formula; symmetry; system; functional; remark; bulk modulus [GPa]
Ir3Rh3Al2; No. 47; -; MACE-MPA-0 (machine-learned potential); -; 251
Mo3Al; No. 225; -; r²SCAN; -; 228
AgSc2CSn; No. 123; -; GGA-PBEsol; -; 106
HfZrRuCo; No. 216; -; HSE06; -; 166
ordered ZnSe0.125Te0.875; No. 25; -; Stillinger-Weber (force field); -; 57
Li2CdSiS2Se2; No. 5; -; HSE06; -; 42
In4GaN5; I-4; -; SevenNet-l3i5+D3(BJ) (machine-learned potential); -; 140
CrRuIr2; P4/mmm; -; r²SCAN; doubtful; 280
Sc2TeS; P4/mmm; -; LDA; -; 91
CdCu3S3Se; Pmm2; -; PET-OMAD-S (machine-learned potential); -; 80
Mg2Au3Ag4; C2/m; -; SevenNet-0 (machine-learned potential); -; 88
Zr4FeIr3; No. 139; -; r²SCAN; -; 181
Sr2AlGaSn2H2; P3m1; -; MACE-MPA-0 (machine-learned potential); -; 42
Rb2GeClBr3; Immm; -; GGA-PBEsol; -; 19
SrMg2InGe; I4mm; -; PET-OMat-S (machine-learned potential); -; 38
WCrSi3C5; No. 156; -; PET-OMat-S (machine-learned potential); -; 187
ZrSeHBr; No. 160; -; r2SCAN+D3(BJ); -; 43
Ni2RuAl4; No. 160; -; MACE-MPA-0 (machine-learned potential); -; 131
Hg3Zn3SSe5; P3m1; -; GGA-PBEsol; -; 57
ordered Cd0.2Hg0.8Se0.2Te0.8; No. 44; -; Stillinger-Weber (force field); -; 44
PdCu; No. 59; -; MACE-MPA-0 (machine-learned potential); -; 148
TiCu4Cd; No. 216; fixed ZrCu4Cd cell; HSE06; -; 95
TiV3Pb2Ge2; No. 156; -; PET-OMat-S (machine-learned potential); -; 86
WCo; Pmma; -; HSE06; -; 317
Li4NpO5; I4/m; -; r²SCAN; -; 91
TiMnAu6; No. 12; -; r²SCAN; -; 151
MnCr3Ga4; No. 123; -; PET-OMat-S (machine-learned potential); -; 116
NbIrCo; No. 194; -; GGA-PBEsol; -; 289
ZrNAt; No. 59; -; rev-vdW-DF2; -; 39
Ba4Al6O12Se; I-43m; -; GGA-PBEsol; -; 85
Ta4Ga3Al; Pmm2; -; HSE06; -; 180
Zn6SSeTe4; P3m1; -; MACE-MPA-0 (machine-learned potential); -; 47